Simulation summary

According to HISS, the Cl_O defect in a-In-Ga-Zn-O with a cation ratio of In:Ga:Zn = 2:1:1 (remark: a learned potential made the glass; not checked against measurements; some of its traps are shallow in r2SCAN, and may ionise in a larger cell) has a SD of the (+1/-1) CTL over sites of 0.38 eV. According to HSE06 hybrid DFT, fluorine incorporated in place of oxygen in the amorphous In2O3 network (remark: a learned potential made the glass; not checked against measurements; some sites trap no further electrons; some of its traps are shallow in r2SCAN, and may ionise in a larger cell) has a SD of the (+1/-1) CTL over sites of 0.42 eV. At the DD-PBE0 level, H at an interstitial site in amorphous In-Zn oxide (In:Zn = 1:1 at. ratio) (remark: a learned potential made the glass; not checked against measurements; some of its traps are shallow in r2SCAN, and may ionise in a larger cell) shows a SD of the (+1/-1) CTL over sites of 0.26 eV, a standard deviation of the (+1/-1) charge transition level over sites, after any downhill hop in each charge state of 0.25 eV and a site-to-site spread (1σ) in the (+1/-1) defect level with only the hydride included in charge state -1 of 0.21 eV. At the r2SCAN meta-GGA level, the N dopant at the O site of amorphous In-Zn-O with cation ratio In:Zn = 1:3 (remark: a learned potential made the glass; not checked against measurements, and a related check on crystals missed; a single hole may be bound too weakly) shows a SD of the (+1/0) CTL over sites of 0.45 eV, a SD of the (0/-1) CTL over sites of 0.25 eV, a site-to-site standard deviation of the charge transition level ε(+1/0) relative to the VBM of 0.46 eV and a site-to-site standard deviation of the charge transition level ε(0/-1) relative to the VBM of 0.26 eV.